Calculated properties

Calculations on LaO$_{6}$Pm$_{2}$Rb$_{3}$ [C2/m, monoclinic] with DFT (r2SCAN) yield a heat of formation of -2.83 eV/atom.

Calculations on AlPd$_{6}$Pt$_{2}$ [C2/m, monoclinic] with DFT (r2SCAN) yield a heat of formation of -0.29 eV/atom.

Calculations on AsSe$_{4}$Y$_{5}$ [Immm, orthorhombic] with DFT (r2SCAN) yield a heat of formation of -2.00 eV/atom.

With r2SCAN+U, we obtain for Cu$_{3}$Mn$_{2}$O$_{8}$ [P$\bar{1}$, triclinic] a heat of formation of -1.05 eV/atom.

With DFT (r2SCAN), we obtain for LaNa$_{2}$O$_{4}$Y [P2/m, monoclinic] a heat of formation of -2.92 eV/atom.

Calculations on Ba4SiAs4 [P42/nmc] with r2SCAN+rVV10 yield a heat of formation of -1.21 eV/atom.

Calculations on Ag$_{2}$Mg$_{2}$Sn$_{2}$Sr [R$\bar{3}$m, rhombohedral] with DFT (r2SCAN) yield a heat of formation of -0.39 eV/atom.

Calculations on AlO$_{2}$Pd [P6$_{3}$/mmc, hexagonal] with DFT (r2SCAN) yield a heat of formation of -2.22 eV/atom.

With r2SCAN+rVV10, we obtain for AgCs$_{2}$I$_{5}$ [Fmmm, orthorhombic] a heat of formation of -0.96 eV/atom.

With DFT (r2SCAN), we obtain for EuK$_{3}$O$_{8}$P$_{2}$ [P2$_{1}$/m, monoclinic] a heat of formation of -2.70 eV/atom.

Calculations on La2Mg6Zn3 [P-62m] with DFT (r2SCAN) yield a heat of formation of -0.14 eV/atom.

Calculations on TlDyCdCl6 [P-31c] with r2SCAN+rVV10 yield a heat of formation of -1.94 eV/atom.

With r2SCAN+rVV10, we obtain for AsBFr$_{3}$P [Cc, monoclinic] a heat of formation of -0.50 eV/atom.

Calculations on Pd4Au3 [C2/m] with DFT (r2SCAN) yield a heat of formation of 0.00 eV/atom.

With DFT (r2SCAN), we obtain for AgAl$_{2}$La$_{3}$ [P4/mmm, tetragonal] a heat of formation of -0.34 eV/atom.

Calculations on La$_{4}$O$_{9}$Sr$_{3}$ [Cc, monoclinic] with DFT (r2SCAN) yield a heat of formation of -3.38 eV/atom.

Calculations on Ni$_{8}$PdV$_{2}$ [P$\bar{1}$, triclinic] with DFT (r2SCAN) yield a heat of formation of -0.09 eV/atom.

Calculations on IrPt$_{8}$V$_{2}$ [C2/m, monoclinic] with DFT (r2SCAN) yield a heat of formation of -0.33 eV/atom.

With r2SCAN+rVV10, we obtain for BaCs$_{2}$I$_{6}$In$_{2}$ [C2/m, monoclinic] a heat of formation of -1.31 eV/atom.

With r2SCAN+U+rVV10, we obtain for Br$_{12}$V$_{2}$W [C2/m, monoclinic] a heat of formation of -0.75 eV/atom.

With r2SCAN+rVV10, we obtain for AgLaSSrTe$_{2}$ [Cmcm, orthorhombic] a heat of formation of -1.62 eV/atom.

Calculations on Ba$_{2}$Mn$_{3}$O$_{8}$ [C2/m, monoclinic] with r2SCAN+U yield a heat of formation of -2.31 eV/atom.

Calculations on ZrCoZn11 [C2/m] with DFT (r2SCAN) yield a heat of formation of -0.14 eV/atom.

With DFT (r2SCAN), we obtain for F$_{5}$KRe [C2/c, monoclinic] a heat of formation of -2.55 eV/atom.

With DFT (r2SCAN), we obtain for La2AlSi [P21/m] a heat of formation of -0.66 eV/atom.

Calculations on La$_{3}$NTe$_{3}$ [P2$_{1}$/c, monoclinic] with r2SCAN+rVV10 yield a heat of formation of -1.88 eV/atom.

With DFT (r2SCAN), we obtain for GaIn$_{2}$Ti$_{9}$ [P4/mmm, tetragonal] a heat of formation of -0.23 eV/atom.

Calculations on As$_{2}$Ba$_{5}$Sb$_{5}$ [C2/m, monoclinic] with r2SCAN+rVV10 yield a heat of formation of -1.00 eV/atom.

With DFT (r2SCAN), we obtain for Li3CrPu2S6 [C2/m] a heat of formation of -1.66 eV/atom.

With DFT (r2SCAN), we obtain for Lu3TlC [Pm-3m] a heat of formation of -0.65 eV/atom.

With DFT (r2SCAN), we obtain for Mg2Pd2In [P4/mbm] a heat of formation of -0.58 eV/atom.

Calculations on AsCaIr [P2$_{1}$3, cubic] with DFT (r2SCAN) yield a heat of formation of -0.85 eV/atom.